First-principles data

Q: What does HSE06 (partly with r2SCAN force constants) + T-matrix and Boltzmann transport give for Cr_Hf in monoclinic HfO2 (defect conc. 1E20/cm3, q = -1, 3 unpaired e⁻, excl. free-carrier scattering) (remark: the same calculation in r2SCAN missed its lab check on dopants that give free carriers; leaves out scattering by the defect's spin or reorientation; the host's anharmonic force constants fit less well than usual)?
A: The mean rate of pure mass-difference scattering of phonons by defects at 1.5 THz is 0.52 ns⁻¹, the mean rate of pure mass-difference scattering of phonons by defects at 2 THz is 1.6 ns⁻¹, the mean rate of pure mass-difference scattering of phonons by defects at 3 THz is 10 ns⁻¹, the mean rate of pure mass-difference scattering of phonons by defects at 4 THz is 34 ns⁻¹, the mean rate of pure mass-difference scattering of phonons by defects at 6 THz is 48 ns⁻¹ and the mean rate of pure mass-difference scattering of phonons by defects at 8 THz is 29 ns⁻¹.